First-principles data

trigonal Al2ScLa3O9 (space group P-3m1) | DFT-r2SCAN | heat of formation: -3.64 eV atom⁻¹
monoclinic La5S6 (space group C2/m) | r²SCAN+rVV10 | heat of formation: -2.44 eV atom⁻¹
tetragonal AlAg2Ca5 (space group I4/mcm) | DFT-r2SCAN | heat of formation: -0.25 eV atom⁻¹
monoclinic C4H12Br4Se2Te (space group P2_1/c) | r²SCAN+rVV10 | heat of formation: -0.22 eV atom⁻¹
triclinic C11H9N3O (space group P-1) | r²SCAN+rVV10 | heat of formation: -0.07 eV atom⁻¹
tetragonal Zn4Pd3Mn (space group P4/mmm) | DFT-r2SCAN | heat of formation: -0.46 eV atom⁻¹
tetragonal Ga6TiZr (space group P4/mmm) | DFT-r2SCAN | heat of formation: -0.40 eV atom⁻¹
triclinic RuCoCsF6 (space group P-1) | r²SCAN+U | heat of formation: -2.36 eV atom⁻¹